Crystal & Case & Method & Remark & Lasting energy change (of the relaxed slab and whatever left it, at rest, over the untouched slab and the free projectile) [eV] \\
\hline
adsorbate-free amorphous Al$_{2}$O$_{3}$ & one impact of a neutral 15 eV Ar atom, along the surface normal, aimed 0.1 Å off the outermost atom (O), line of flight 0.10 Å from O at the top and 1.49 Å from Al 0.5 Å down from the top, substrate at 0 K & r2SCAN+rVV10 on r2SCAN geometries & not checked against measurements; one trajectory, not a mean; a learned potential made the glass & 1.82 \\